Task: estimate the r2SCAN result for $\mathrm{Ti_{Si}}$–$\mathrm{Be_{Si}}$ in 4H-SiC (4H, charge -2, sites Si[4 C, 1.89–1.90 Å] and Si[4 C, 1.88–1.89 Å]) (remark: such values missed their lab check).
Answer: initial-state Si 2p core-level binding energy shift relative to the pristine crystal for an atom 3.7 Å from the defect center -0.75 eV, initial-state Si 2p core-level binding-energy shift relative to the perfect crystal, averaged over 2 atoms 4.0 Å from the defect center -0.91 eV and initial-state Si 2p core-level binding-energy shift relative to the perfect crystal, averaged over 2 atoms 4.3 Å from the defect center -0.87 eV